{"formula": "ZrNBr/GeS vdW heterojunction", "xc": "r2SCAN+rVV10 with HSE06 band edges", "conduction band offset Ec(ZrNBr) − Ec(GeS) [eV]": -1.34}
{"formula": "cubic Au(111) on a trigonal SrGeTeO6(0001) substrate", "xc": "r2SCAN+rVV10", "shortest interfacial contact distance [Å]": 3.24, "interface dipole [eV]": 0.970}
{"formula": "orthorhombic Sc2Se3(001) on a cubic CdTe(110) substrate", "xc": "r2SCAN+rVV10", "interfacial work of separation [J m-2]": 0.340, "shortest interfacial contact distance [Å]": 2.75, "interface dipole [eV]": 0.106}
{"formula": "Fm-3m Al(111) on Fm-3m CaF2(111)", "xc": "r2SCAN+rVV10 with HSE06 band edges", "remark": "this method failed a lab check: a barrier's change between two metals on one substrate", "Schottky barrier height for electrons [eV]": 2.72, "Schottky barrier height for holes [eV]": 6.77}